Simulation summary

Co2TiSi (Fm-3m), face: (1 1 1), rich: Si
functional: r2SCAN
(111) surface energy γ for the lowest-energy termination at the silicon-rich limit: 1.80 J/m^2
work function of the most stable (111) termination in the Si-rich limit: 4.92 eV